Computed values

We ran r2SCAN on the point defect Vac_Lu× in LuMoO3 (lutetium molybdenum oxide) (space group No. 62) and found that its change of the net moment by a vacancy is 1 μB.